Simulation summary

r2SCAN+D3(BJ) predicts that a sheet of SiBiTe3 (space group R-3) (1 layer) has an E<sub>vac</sub> − E<sub>VBM</sub> of 5.50 eV.

PBEsol predicts that the (11-20) surface of HgGe2S2 (space group R-3m) (3.6 Å film) has an E<sub>vac</sub> − E<sub>VBM</sub> of 4.74 eV.

PBEsol+D3(BJ) gives the (11-20) surface of BeCdSSe (space group P3m1) (9.5 Å film) an E<sub>vac</sub> − E<sub>VBM</sub> of 5.42 eV.

LAK gives the (10-10) face of trigonal KBiS<sub>2</sub> (space group No. 164) (t<sub>film</sub> = 10.5 Å) an E<sub>vac</sub> − E<sub>VBM</sub> of 5.14 eV.

LDA predicts that the (100) surface of AlBN2 (space group P-4m2) (9.8 Å film) has an E<sub>vac</sub> − E<sub>VBM</sub> of 5.84 eV.

LDA predicts that a 2D sheet of monoclinic ordered W<sub>0.8</sub>Mo<sub>0.2</sub>S<sub>1.2</sub>Te<sub>0.8</sub> (space group No. 8) (1L) (remark: doubtful) has an E<sub>vac</sub> − E<sub>VBM</sub> of 5.08 eV.

TASK gives a sheet of AuInTe2 (space group Pccm) (4 layers) an E<sub>vac</sub> − E<sub>VBM</sub> of 5.60 eV.

r2SCAN predicts that the (0001) face of rhombohedral La<sub>2</sub>Se<sub>3</sub> (space group No. 167) (t<sub>film</sub> = 6.5 Å) has an E<sub>vac</sub> − E<sub>VBM</sub> of 4.52 eV.